DFT results

r²SCAN+rVV10 predicts that antipolar o-Hf0.5Zr0.5O2 (Pbca) with Ce substituted at 12.5% of the cation sites (clamped to the polar phase's (001) plane at -2% biaxial strain, in its own lowest orientation, one quasi-random Hf14Zr14Ce4O64 cell) has an average Bader charge per Ce atom of 2.41 e, an average Bader charge per Hf atom of 2.73 e, an average Bader charge per Zr atom of 2.69 e and an average Bader charge per O atom of -1.33 e.